Calculated properties

Task: estimate the r2SCAN result for ordered Cd0.75Zn0.25Se (P-43m) (temperature: 300, grain: 1).
Answer: largest eigenvalue of κ_lat (r2SCAN, phonon BTE, T = 300 K) 5.77 W/m-K, Tr(κ_L)/3 of the isotopically pure material at 300 K (BTE, r2SCAN functional) 5.86 W/m-K, Γ_4ph/Γ_total of heat-carrying phonons at 300 K (r2SCAN, BTE) 23.8 %, phonon MFP at 50% of cumulative κ_L at 300 K from the Boltzmann transport equation with r2SCAN 139.6 nm, aa component of the lattice thermal conductivity tensor at 300 K (BTE with r2SCAN force constants) 5.77 W/m-K and κ_lat,b (300 K, BTE, r2SCAN) 5.77 W/m-K